At the PBE level, WPI (P-6m2) shows a density of electronic states g(E) within roughly 0.2 eV on either side of the Fermi level of 0.585 states/eV per atom.
In experiments on Al0.5In0.5N (alloy, wurtzite, P63mc), the optical gap is 2.56 eV (film, sputtered on sapphire, degenerate n-type 10^20-10^21 cm-3, Burstein-Moss shifted). According to HSE06@PBE, InAlN2 (Pmc21) has a calculated electronic band gap of 2.3 eV.
At the PBE level, HfSSe (P21/m, No. 11) ([001] axis strained uniaxially by -0.8%) shows a calculated smallest valence-to-conduction band gap at the same k-point of 0.706 eV.
At the MEAM (force field) level, MnFeNi2 (Pmmm, No. 47) (biaxially strained by +2% in the (001) plane, cell otherwise fixed) shows an energy difference ΔE with respect to the unstrained lattice of 11.00 meV atom⁻¹ and an average of the two in-plane principal stresses (tension taken as positive) of 7.213 GPa.
According to r2SCAN+rVV10, GeSb2Se4 (R3m, No. 160) (remark: doubtful: it includes the strain energy of another functional's geometry) has an E_form of -0.2 eV atom⁻¹.
At the r²SCAN level, lithium tantalate (LiTaO3) (P4/mbm, No. 127) (remark: doubtful: it includes the strain energy of another functional's geometry) shows an energy relative to the Pnma phase of -11.98 meV atom⁻¹.
At the r²SCAN level, Sc2YAlO6 (P-6m2, No. 187) (under 16 GPa) (remark: doubtful) shows a hole conductivity effective mass (directional harmonic mean) of 1.964 mₑ.
At the PBEsol level, Ga3AlN4 (Cm, No. 8) ([001] axis strained uniaxially by -1.5%) shows a hole conductivity effective mass (directional harmonic mean) of 0.535 mₑ, an energy difference ΔE with respect to the unstrained lattice of 2.353 meV atom⁻¹ and a uniaxial tensile stress (negative in compression) of -4.413 GPa.
At the rev-vdW-DF2 level, Zr2CO (R-3m, No. 166) (under 7.5 GPa) shows a density of electronic states g(E) within roughly 0.2 eV on either side of the Fermi level of 0.288 states/eV per atom and a Fermi-surface average of v_F of 7.124 10⁵ m/s.
According to PBE, α-cristobalite silica (P41212, No. 92) (remark: doubtful: it includes the strain energy of another functional's geometry) has an energy relative to the Ima2 phase of -4.05 meV atom⁻¹.
At the LDA level, YAl4BN6 (P3m1) shows a m_e* of 1.59 mₑ.
At the PBE level, CoPtAl2 (P4/mmm, No. 123) (+2% biaxial strain parallel to (001)) shows a calculated electronic band gap of 0.0 eV.
According to vdW-DF2, Sr3Ni2O5 (Immm, No. 71) (-1.2% biaxial strain parallel to (100)) has a net magnetic moment μ of 0.1 Bohr magnetons per atom.
According to PBEsol, Tl2Y2S3O (Pm, No. 6) has a calculated electronic band gap of 1.2 eV.
In experiments on InN (P63mc), the formation enthalpy is -4.2 kcal/mol (298 K). At the PBE+D4 level, indium nitride (InN) (P63/mmc, No. 194) (remark: doubtful: it includes the strain energy of another functional's geometry) shows an E_form of 0.3 eV atom⁻¹.
According to PBEsol, tungsten trioxide (WO3) (P21/c, No. 14) has a m_e* of 0.66 mₑ.